First-principles data

ωB97X-D3(BJ) run on gaseous Ta(CH2SiMe3)Cl4⁺, doublet, cation of: tetrachloro(trimethylsilylmethyl)tantalum (remark: the ion is at best metastable) finished: Ta–C distance (center to ligand) = 2.484 Å, Ta–Cl distance (center to ligand) = 2.236 Å, smallest angle subtended at tantalum by its carbon and chlorine neighbours = 79 deg, maximum C–Ta–Cl valence angle = 174 deg, smallest angle subtended at tantalum by two bonded chlorine atoms = 96 deg, largest Cl–Ta–Cl bond angle = 121 deg
LC-ωPBE-D3(BJ)/SMD//B3LYP-D4 run on the aqueous cleavage of the Si-Br bond of Si(SiH3)3-Br (a cluster model of silicon after a halogen's etch) by water, 1 further explicit water, in pure water, associative path (remark: this method missed its lab check; no saddle was found, so a constrained structure stands in for it) finished: G_rel of transition state 2 (H transfer and Si–Br bond rupture, 25 °C, zero at the isolated reactants) = 71.3 kJ mol⁻¹
r²SCAN run on amorphous GaZnO_x (Ga/Zn = 2/1), Zn atom (bonded to 3 O; 3.15 Å from the defect) at an O vacancy (charge 0; the missing O was bonded to 2 Ga and 1 Zn; nearest metals Ga at 1.5 Å, Ga at 1.7 Å, Zn at 2.6 Å, Zn at 3.2 Å and Ga at 3.6 Å) (remark: not checked against measurements; a learned potential made the glass; with the core hole its sign may differ) finished: initial-state ΔBE(Zn 1s) vs. the Zn mean in the defect-free film = 0.84 eV, Zn 1s BE shift (initial state only, same atom, defective minus pristine) = 0.06 eV
rev-vdW-DF2//r²SCAN+rVV10 run on B₂H₆ on fluorinated bixbyite In₂O₃(111) (3.4 bridging F/nm²), coverage 0.56 per nm², reacted: split into B2H5 (on O) and H (on O), 1 B-H bond opened (remark: not checked against measurements; electrons probably enter the slab's conduction band, so it's sensitive to the cell and method; other products may be lower) finished: adsorption energy of the reacted state relative to the gas-phase molecule (negative if exothermic) = -1.70 eV
optB88-vdW//rev-vdW-DF2 run on the reaction WH2Cp2(g) + 4 CH3OH(g) → W(s) + 5 C2H4(g) + 4 HCHO(g) (remark: this method missed its lab check, putting depositions too far uphill) finished: electronic reaction energy ΔE_r = 3.88 eV, ΔG at 200 °C with each gas at 1 bar = 0.24 eV, ΔG at 300 °C with each gas at 1 bar = -0.43 eV, ΔG at 400 °C with each gas at 1 bar = -1.08 eV
r²SCAN+rVV10 run on OH/H-terminated Ge(100)-(2×1), one of each per dimer, with all OH groups on the same side of the dimer row, reaction O-H* + Ta(NMe2)5 → O-Ta(NMe2)4* + HNMe2 (first ligand exchange), 1.28 nm² surface cell (remark: this method missed its lab check on barriers) finished: forward reaction barrier from the adsorbed state = 0.11 eV, E_TS relative to separated reactants = -0.94 eV, activation energy of the reverse reaction starting from the adsorbed products = 1.36 eV, overall activation energy, largest rise from any state to a later one, with desorption included = 1.02 eV
LAK on r²SCAN geometries run on a-In–Ga–Zn–O with cation ratio In:Ga:Zn = 2:1:3, O atom (bonded to 2 In and 2 Zn; 2.72 Å from the defect) at an O vacancy holding one H (charge -1; as H on metal; the missing O was bonded to 3 In and 1 Zn; nearest metals In at 2.0 Å, Zn at 2.4 Å, In at 2.4 Å, In at 2.5 Å and Zn at 2.9 Å) (remark: such values missed their lab check; a learned potential made the glass; metals trap two of the electrons, and in HSE06 such forms are almost never as stable as charge +1; includes a lasting rearrangement of the glass) finished: ¹⁷O quadrupole coupling C_Q (eQV_zz/h) = 2.60 MHz
G0W0@ωB97X-D3(BJ)//ωB97X-D3(BJ) run on gaseous dmbd, name: 2,3-dimethyl-1,3-butadiene finished: binding energy of occupied level 1, counted from the highest, with levels of like energy grouped = 8.9 eV, binding energy of occupied level 2, counted from the highest, with levels of like energy grouped = 10.7 eV, binding energy of occupied level 3, counted from the highest, with levels of like energy grouped = 11.9 eV, binding energy of occupied level 4, counted from the highest, with levels of like energy grouped = 12.8 eV, binding energy of occupied level 5, counted from the highest, with levels of like energy grouped = 13.5 eV, binding energy of occupied level 6, counted from the highest, with levels of like energy grouped = 13.7 eV
ωB97M-V/SMD//B3LYP-D4 run on oxidation of the Si-Si bond in the silicon cluster model Si(SiH₃)₂F-SiH₃ by H₂SO₅ in aqueous solution, nonconcerted oxidation, 3 additional explicit H₂O, 1 M preformed etchant complex (remark: this method missed its lab check; the vibrations don't confirm a saddle) finished: ΔE_el(separated reactants → TS1, Si–O formation + H transfer) = 25.2 kJ mol⁻¹
CCSD(T) with measured sublimation enthalpies run on reaction Ni(CH2CHCH2)Cp(g) + 8 HCOOH(g) → Ni(s) + 16 CO(g) + 13 H2(g) finished: reaction enthalpy at 298 K = 10.58 eV
RPBE//rev-vdW-DF2 run on PF₃ adsorbate on Mo₅Si₃(110), Si-terminated (remark: the same calculation in rev-vdW-DF2 missed its lab check on binding energies) finished: harmonic-oscillator adsorption free energy at 10 Pa, 200 °C = 0.67 eV, harmonic-oscillator adsorption free energy at 10 Pa, 300 °C = 0.92 eV, harmonic-oscillator adsorption free energy at 10 Pa, 400 °C = 1.16 eV
ωB97M-V with measured sublimation enthalpies run on reaction Co(iPr-amd)2(g) + CH3CH2OH(g) → Co(s) + 2 HiPr-amd(g) + CH3CHO(g), HiPr-amd: N,N'-diisopropylacetamidine, iPr-amd: N,N'-diisopropylacetamidinate (remark: this method missed its lab check) finished: reaction enthalpy at 298 K = -0.50 eV
r²SCAN+rVV10 on rescaled r²SCAN geometries run on ZrSi2 in Cmcm, He trapped at a vacancy of Zr, He next to 10 Si, including the vacancy's formation, He taken from He gas, removed Zr referred to the pure element (remark: not checked against measurements) finished: E_sol (no ZPE) = 4.50 eV, E_sol incl. r2SCAN ZPE = 4.58 eV
HSE06-D3(BJ)//r²SCAN+rVV10 run on α-cristobalite SiO2(101) with 4.9 single silanols per nm², reaction O-SiHMe2* + H2O → O-SiMe2(OH)* + H2 (co-reactant's ligand exchange; following O-H* + SiH2Me2 → O-SiHMe2* + H2; the grafted Si is bonded to one O of the surface), 1.63 nm² cell finished: calculated thin-slab E_g including surface states prior to reaction = 7.05 eV, slab HOMO energy vs. vacuum before reaction = -8.27 eV, energy of the slab's lowest unoccupied state relative to the vacuum level before reaction = -1.22 eV, calculated thin-slab band gap including surface states at the transition state = 5.56 eV, calculated final-state band gap E_g of the thin slab (with surface states, without any gas-phase product) = 7.00 eV, slab HOMO energy vs. vacuum after reaction (any gas-phase product removed) = -8.21 eV
HSE06 on r²SCAN geometries run on a-In–Ga–Zn–O with cation ratio In:Ga:Zn = 2:1:2, Ga atom (bonded to 4 O; 3.96 Å from the defect) at an O vacancy holding one H (charge -1; as H on metal; the missing O was bonded to 2 In and 2 Zn; nearest metals In at 2.0 Å, Zn at 2.0 Å, In at 2.1 Å, Zn at 2.3 Å and Ga at 3.4 Å) (remark: such values missed their lab check; a learned potential made the glass; it may ionize in a larger cell; metals trap two of the electrons, and in HSE06 such forms are almost never as stable as charge +1) finished: ⁷¹Ga NMR quadrupolar coupling parameter C_Q = -19.3 MHz
HSE run on a Ga dangling bond (backed by three N) with added Br near the interface of Si3N4 on the polar faces of GaN, 0.6 Å into the GaN from interface 1, the Ga face, (0001), of GaN against Si3N4 (remark: one site in one model; the site was built around H, so may be tight; a lower structure may be missing; the passivant also bonds to other atoms; not checked against measurements) finished: E_pass (vs. Br₂ molecules, E_F at GaN midgap, exothermic if negative) = 0.14 eV, reaction energy of passivation by HBr with 1/2 H₂ released (negative if exothermic), E_F at mid-gap of GaN = 0.68 eV